DFT results

Formula & Space group & Theory & Result \\
\hline
CuIr$_7$O$_{17}$ & P$\bar{1}$ & r²SCAN & calculated electronic band gap 0.00 eV \\
Au$_7$Hf$_2$Y & P4/nmm & r²SCAN & volumetric mass density 15.96 g/cm^3; energy above the convex hull of competing phases 29 meV atom⁻¹; cohesive energy (E$_{coh}$) 4.71 eV/atom; Fermi-level density of states 0.26 per eV per atom \\
Sm₂MgGe₂ & P4/mbm, #127 & r²SCAN & formation enthalpy -0.88 eV/atom \\
Zn2CrO4 & P4122 & r²SCAN & shear modulus 68 GPa; tensile modulus 181 GPa \\
LaNiSn & Pnma & r²SCAN & shear modulus 33 GPa; tensile modulus 84 GPa \\
B$_2$KLaNa$_2$Pd$_6$ & R$\bar{3}$m & r²SCAN & degree of elongation of the equilibrium particle shape 1; equilibrium crystal shape (ECS) flatness 3.28; Wulff area fraction of the main facet family 62 %; mean specific surface energy of the Wulff polyhedron 0.38 J m⁻²; formation energy of a 5 nm nanoparticle -0.258 eV/atom; sphericity Ψ of the equilibrium particle shape 0.70 \\
AlLa$_2$O$_6$Rh & P2$_1$/c & r²SCAN & shear modulus 91 GPa; tensile modulus 235 GPa \\
(21$\bar{3}$1)-oriented Co$_3$Fe$_4$V surface & R$\bar{3}$m & r²SCAN & E$_{surf}$ 2.78 J m⁻² \\